Computed values

[r2SCAN] Ga7PSb6 (I-4m2): calculated band gap = 0.42 eV
[HSE06] Mn3HgTe4 (P1, #1), +3% uniaxial strain along [010], other dimensions held: calculated band gap = 1.83 eV
[OFR2] Cu2GeSTe2 (Cm, #8): calculated band gap = 0.00 eV
[WC] Ta2WNbC4 (Cmmm): calculated band gap = 0.00 eV
[DSH] KCd2AlSe4 (I-4, #82), at 2 GPa: calculated band gap = 2.62 eV
[HSE06] Ca3SSe2 (P-3m1): calculated band gap = 3.07 eV
[r2SCAN+rVV10] ordered Mg1.5Zn0.5IrSi (P3m1, #156): calculated band gap = 0.00 eV
[r2SCAN0] Tl2SrPb2Se4 (C2/m, #12), on the lattice of Cs2SrPb2Se4: calculated band gap = 2.69 eV
[evGW@r2SCAN] ordered Sr0.5Ca0.5Cl2 (P4/mmm, #123): calculated band gap = 8.47 eV
[HSE03] Ir2MgAl (P4/mmm, #123): calculated band gap = 0.00 eV
[HISS+SOC] LaSe2Cl2 (C2/m, #12): calculated band gap = 0.96 eV
[GW (G0W0 from PBE)] ordered K0.5Rb0.5MgAgTe2 (C222, #21): calculated band gap = 2.32 eV